Calculations on the gas-phase conversion of NiCl2 to Ni(PH2)Cl via protonolysis by PH3 with release of HCl with ωB97X-D3(BJ) yield a Ni-Cl distance (reacting bond in the first reactant) of 2.07 Å, a Ni-Cl Mayer bond order (reacting bond in the first reactant) of 1.15, a Hirshfeld charge on the Ni in the first reactant of 0.41 e, a H-P distance (reacting bond in the second reactant) of 1.42 Å and a H-P Mayer bond order (reacting bond in the second reactant) of 0.98.